## first transition state in the aqueous cleavage of the Si-C bond of Si(OH)3-CH3 (a cluster model of a low-k organosilicate) by F⁻, 6 further explicit waters, etchant at 1 mol/L, associative path; at this point: Si-F forms
ωB97M-V/SMD//B3LYP-D4 results
Si-C Wiberg bond order (bond to the leaving group): 0.79
intrinsic atomic orbital charge on the central Si: 1.80 e
intrinsic atomic orbital charge on the leaving C: -0.92 e
Si-F Wiberg bond order (forming bond): 0.21

## reaction Co(iPr-amd)2* → Co(CH3CH(CH2)NC(CH3)NCH(CH3)CH3)(iPr-amd)* + H* on Co/Si-terminated CoSi(100) precovered with 5.1 Cl per nm², 1.56 nm² cell, iPr-amd: N,N'-diisopropylacetamidinate
rev-vdW-DF2 results
remark: this method missed its lab check on clean surfaces' barriers; the surface itself rearranges; the layer rearranges into a higher form than its reference, and a lower one may exist
energy of the transition state relative to the gas-phase reactant: -0.38 eV

## BP (F-43m) with Si on 3.12% of the P sites (1.3×10²¹ cm⁻³), periodic array of neutral dopants, at the undoped r2SCAN lattice, site symmetry -43m
r2SCAN results
remark: not checked against measurements
mean nearest-neighbor distance of Si: 2.010 Å
displacement of Si from the lattice site: 0.00 Å
mean nearest-neighbor distance of the replaced atom in the undoped host: 1.964 Å

## BiSbTe₃ (space group P2/m, No. 10), C_Te center, ordered alloy structure, 1a position with a local environment of 4 Sb and 2 Bi at distances averaging 3.21 Å, each μ fixed at its elemental reference value
r2SCAN+rVV10 with HSE06 band edges results
remark: an unsure finite-size correction; not checked against measurements
formation energy with Fermi level in mid gap: 4.42 eV
most stable charge with Fermi level in mid gap: -2 e

## SiO₂ on strained Si₀.₇₅Ge₀.₂₅(001) lattice-matched in plane to Si, Si atom (bonded to 4 O at 1.60 to 1.65 Å; 4.8 Å from the defect's centre; 3.0 Å into the amorphous SiO2 from the interface) at interstitial H (charge +1; 4.8 Å into the amorphous SiO2 from the interface) in a stack
r2SCAN ΔSCF on HSE06 geometries results
remark: atoms' shifts narrowly missed their lab check; one small model of the interface; the alloy is an ordered stand-in; the frozen core made Si's shifts 12% too large in test molecules
core-level Si 2p binding-energy shift (relative to the same atom without the defect): 0.68 eV

## uncovered (0001) face of ruthenium, band of the antisymmetric C-H stretch of CH3 bonded to N (2 modes per cell) at the reacting site before the step NMe2* → NMe* + CH3* (earlier: NMe2 is adsorbed alone), A_cell = 1.0 nm²
PBEsol results
remark: not checked against measurements
infrared intensity (per cell, field normal to the surface): 0.0 km/mol

## InF₃(011̄2) surface, ligand transfer F* + Ga(NMe2)3 → NMe2* + GaF(NMe2)2, which hands NMe2 to a top In atom (originally bonded to 6 F), A = 1.17 nm² per surface cell
r2SCAN+rVV10 results
remark: not checked against measurements; a structure isn't fully relaxed; its electronic state is in doubt; the product has a lower form
reaction energy (from the separated reactants to the separated products): 1.22 eV
desorption energy of the gaseous product: 3.54 eV

## N₂H₄* → 2 NH₂* on acac-precovered Ir(111) (1.9 acac/nm²), 1.61 nm² cell, acac: acetylacetonate
r2SCAN+rVV10//rev-vdW-DF2 results
remark: not checked against measurements
reaction energy (each species adsorbed separately): -1.07 eV

## magnesium adatom on rhenium (0001)
r2SCAN+rVV10 results
remark: this method missed its lab check on barriers
hopping diffusion barrier in the easiest direction: 0.111 eV

## Ga₂O₃ with an amorphous structure, one Ar atom, at the migration bottleneck of one glass model, centred 2.05 Å from the nearest atom before gas insertion, tightest contact 2.48 Å from guest Ar to host Ga
r2SCAN+rVV10 results
remark: not checked against measurements; a learned potential made the glass; bonds of the glass change; one of the path's saddles is unconfirmed, so the barrier may be too low; a lower path may be missing
barrier to permeation (highest point of the easiest path through the glass, relative to the free gas): 3.99 eV
barrier to diffusion (highest point of the easiest path through the glass, relative to the lowest site): 3.27 eV
zero-point correction to the barrier to permeation: 0.03 eV

## (CH₃)₂NNH₂* dissociation to CH₃N(CH₂)NH₂* + H* on Cl/Rh(111) with 6.0 Cl atoms/nm², lateral cell area: 1.01 nm²
harmonic transition-state theory on RPBE//rev-vdW-DF2 results
remark: may be too fast, as any rise to the separated fragments isn't counted
log10 of the forward rate constant in s⁻¹ (200 °C): 5.1
log10 of the forward rate constant in s⁻¹ (300 °C): 6.5
log10 of the forward rate constant in s⁻¹ (400 °C): 7.5

## cubic GaAs, V_As–Ga_As, charge -1, atom: Ga with 4 Ga at 2.34 to 2.42 Å, part of the defect
PBEsol ΔSCF on r2SCAN geometries results
remark: such values missed their lab check, which had only other elements; one k-point can split like atoms by about 0.3 eV
core-level Ga 2p binding-energy shift (relative to the perfect crystal): -1.58 eV

## amorphous GaZnO_x (Ga/Zn = 5/1), O atom (bonded to 3 Ga; 2.79 Å from the defect) at interstitial H (charge -1; as a hydroxyl; nearest metals Zn at 2.2 Å, Ga at 2.6 Å, Ga at 2.7 Å, Ga at 2.8 Å and Ga at 2.9 Å)
r2SCAN results
remark: not checked against measurements; a learned potential made the glass; metals trap two of the electrons; includes a lasting rearrangement of the glass; without the cell's charged background, about 0.2 eV higher per unit of positive charge; with the core hole its sign may differ
initial-state O 1s binding-energy shift (relative to its element's mean in the defect-free film): -0.50 eV
initial-state O 1s binding-energy shift (relative to the same atom without the defect): -0.16 eV

## wurtzite GaN, Li_Ga–As_N, charge -1, spin 1/2, about C3v symmetry, nucleus: Ga with 4 N at 1.90 to 1.97 Å and 1 Li at 2.64 Å, 4.64 Å from the atom with the most spin, mean of 3 alike
HSE06 results
quadrupole coupling eQVzz/h of ⁶⁹Ga: -11.0 MHz
field-gradient asymmetry η: 0.35
net spin on the atom (in its Voronoi cell): 0.005 electrons
net p spin on the atom (in its PAW sphere): 0.003 electrons
net d spin on the atom (in its PAW sphere): 0.002 electrons

## H/Si(110) (initially one H atop each surface Si) with 0.8 × 10¹⁴ cm⁻² of added HF, recoil ejection of SiHF from the surface, SiHF group with 2 Si–Si bonds to the solid and its Si at 1.45 Å below the outermost atom, launched as a whole along the outward normal, 1.25 nm² surface cell, T = 0 K
HSE06 on r2SCAN geometries results
remark: the same calculation in r2SCAN missed its lab check on differences between elements' cohesive energies
frozen-atom removal energy (to take neutral SiHF far away with every atom frozen): 4.67 eV

## the aqueous cleavage of the W-N bond of WO2(OH)-NHWO2OH (a cluster model of the oxidised surface of a nitride of W) by H3PO4, 3 further explicit waters, etchant at 1 mol/L, an alternative to the lowest path found, a path on which the metal first binds the new group
r2SCAN-D4/SMD//B3LYP-D4 results
remark: this method missed its lab check; the metal has fewer neighbors than in many solids, so may react far more easily than its film; the metal may hold too few waters; ωB97M-V's barriers on metals are below measured ones; forms with a further bridge, which can be much lower, were left out
Gibbs energy barrier at 25 °C (largest rise from the reactants or any minimum reached first): 29.3 kJ/mol